* Ag1 Mg1 Rb1 Te2 in I-4m2, (100) surface, 9.0 Å film: HISS+SOC E_vac − E_VBM 4.8 eV
* CaO2, (001) film, about 14 Å thick, with Sr for the outermost Ca: HSE06 E_vac − E_VBM 3.9 eV
* Rb2SrSnTe4 in I-42m, (001) surface, 11.9 Å film: PBEsol E_vac − E_VBM 5.1 eV
* ordered InTe0.5Se0.5 in P-3m1, sheet, 2 layers: LDA E_vac − E_VBM 5.6 eV